Calculated properties

Task: estimate the PBEsol (partly with r2SCAN force constants) + T-matrix and Boltzmann transport result for Pb substituting for Ga (Pb(Ga)) in Ga1 N1 (net charge -1 per defect, number density 1 x 10^20/cm^3, scattering by free charge carriers excluded) (remark: the same calculation in r2SCAN missed its lab check on dopants that give free carriers).
Answer: avg. phonon-defect scattering rate (ΔM only, f = 1 THz) 0.22 ns⁻¹, avg. phonon-defect scattering rate (ΔM only, f = 1.5 THz) 1.5 ns⁻¹, avg. phonon-defect scattering rate (ΔM only, f = 2 THz) 7.4 ns⁻¹, avg. phonon-defect scattering rate (ΔM only, f = 3 THz) 150 ns⁻¹, avg. phonon-defect scattering rate (ΔM only, f = 4 THz) 56 ns⁻¹ and avg. phonon-defect scattering rate (ΔM only, f = 6 THz) 33 ns⁻¹

Q: What does ωB97M-V//r2SCAN+rVV10 give for the reaction HfCl2* + 2 F* → Hf vacancy + HfF2Cl2(g) at a top Hf atom (originally bonded to 6 F) on HfF4(-111) (1.78 nm² cell) (remark: not checked against measurements)?
A: The energy to desorb the etch product is 2.90 eV.

Q: What does RPBE//r2SCAN+rVV10 give for the reaction Sn* + 4 F* + 3 Si(CH3)3(OCH3)(g) → Sn vacancy + SnF(OCH3)3(g) + 3 SiF(CH3)3(g) at a top Sn atom (originally bonded to 5 O and 1 F) on surface-fluorinated rutile-type SnO2(110) with an areal F density of 9.3 nm⁻² (periodic surface cell, 1.29 nm² in area) (remark: r2SCAN+rVV10 missed its lab check on which materials etch; sensitive to the slab's thickness; the last uptake includes an O atom's return to its site)?
A: The overall reaction energy, normalised to the number of atoms removed is 1.81 eV.

Q: What does HSE06 give for a Mg–S defect pair (Mg(Hf)–S(O)) in m-HfO2 (q = +1, S = 1/2, 3-fold coordinated O site with a mean Hf–O distance of 2.08 Å, approximate C1 symmetry) (remark: this charge is never the stable one)?
A: The N↑ − N↓ summed over all Hf atoms is 0.03 electrons, the N↑ − N↓ summed over all Mg atoms is 0.00 electrons, the N↑ − N↓ summed over all O atoms is 0.37 electrons and the N↑ − N↓ summed over all S atoms is 0.61 electrons.

Task: estimate the HSE06+D3(BJ) result for a regular Sn-Al bond with added F near the interface of amorphous Al2O3 on SnO(001) (depth in SnO = 0.7 Å, relative to interface 1) (remark: one site in one model; one charge is only metastable; the passivant doesn't stay bonded at the defect; this method missed its lab check).
Answer: +1/-1 CTL relative to the SnO VBM -0.12 eV

Q: What does r2SCAN + harmonic transition-state theory give for P(i) migration in Ni2 Si1 (space group Pnma, orthorhombic) (in its stable configuration P displaces Si and occupies its site, along [010], where diffusion is fastest, P2 pressure of 1 bar, dilute limit assumed, compound formation neglected) (remark: not checked against measurements; the lowest interstitial has a host atom off its site, which may take a high barrier to reach; in the undisturbed crystal it would dissolve less, bind to vacancies more strongly and perhaps move faster; the small cell strains the saddle, raising its energy; reaching this path from the most stable site may cost more)?
A: The log10 permeability in atoms/(m·s) at 100 °C is -26.0, the log10 permeability in atoms/(m·s) at 400 °C is -6.6 and the log10 permeability in atoms/(m·s) at 800 °C is 2.5.

Task: estimate the LAK on r2SCAN geometries result for an O atom (bonded to 1 In, 1 Ga and 2 Zn; 2.24 Å from the defect) at interstitial H (charge -1; as H on metal; nearest metals Zn at 1.6 Å, In at 1.9 Å, Zn at 2.4 Å, Zn at 2.5 Å and Ga at 2.9 Å) in a-InGaZnO (In:Ga:Zn = 2:1:3) (remark: such values missed their lab check; a learned potential made the glass; usually not the lowest form at this charge).
Answer: C_Q(¹⁷O) 1.35 MHz

Task: estimate the r2SCAN result for an O atom (bonded to 4 In; 3.60 Å from the defect) at an O vacancy holding one H (charge +1; as H on metal; the missing O was bonded to 4 In; nearest metals In at 1.9 Å, In at 2.4 Å, In at 2.4 Å, In at 2.8 Å and Zn at 3.5 Å) in amorphous In-Zn oxide (In:Zn = 2:1) (remark: not checked against measurements; a learned potential made the glass; without the cell's charged background, about 0.2 eV higher per unit of positive charge; with the core hole its sign may differ).
Answer: O 1s XPS binding energy shift (initial-state approximation) referenced to the mean of all O sites in the defect-free film 0.38 eV and initial-state contribution to the O 1s binding energy shift, referenced to the same atom with no defect present 0.08 eV

Q: What does r2SCAN give for a Hf–Sr defect pair (Hf(La)–Sr(La)) in hexagonal La2O3 (minimum-energy configuration at every charge state) (remark: not checked against measurements)?
A: The lowest eigenvalue of the elastic dipole tensor in charge state 0 (positive for lattice expansion) is -5.9 eV, the P2 (q = 0), elastic dipole tensor eigenvalue with P1 ≤ P2 ≤ P3 (positive for expansion) is -4.7 eV and the P1 in the 0 charge state (elastic dipole principal values ordered P1 ≥ P2 ≥ P3, positive for dilatation of the crystal) is 1.9 eV.

Q: What does RPBE + defect scattering theory give for interstitial N next to a vacancy of Al in Al6Re (space group Cmcm) (vacancy on the 8f Al site, in a hole beside the vacant site) (remark: not checked against measurements; only the initial slope, as a whole at.% may add far less; only metastable, as the same atoms are lower as a pair)?
A: The orientationally averaged specific residual resistivity (dilute limit) is 93.6 μΩ cm per at.%.

Q: What does r2SCAN give for a F–vacancy defect pair (F(i)–V(Cu)) in Al1 Cu1 (space group C2/m, monoclinic) (Cu vacancy at the 4i site, nearest neighbor Al at 2.38 Å, β = 125°) (remark: not checked against measurements; a lower pair with a displaced host atom isn't counted)?
A: The formation energy relative to the most stable F site in the extreme Cu-rich limit, where a native defect has zero formation energy is 0.00 eV, the formation energy relative to the most stable F site in the extreme Al-rich limit, where a native defect has zero formation energy is 0.00 eV and the E_f − E_f,min for F sites at mid-range chemical potentials is 0.00 eV.

Q: What does HSE06-D3(BJ)//r2SCAN+rVV10 give for the reaction NH2* + H2S → SH* + NH3 (surface group's replacement) on amorphous Si2N2O with 1.7 NH2, 3.4 OH and 3.4 NH per nm² (simulation box cross-sectional area: 1.18 nm2) (remark: not checked against measurements; its edge-sharing tetrahedra may be unusually reactive; one patch of a glass that a learned potential made)?
A: The energy of reaction ΔEr (reactants and products both separated) is -0.08 eV.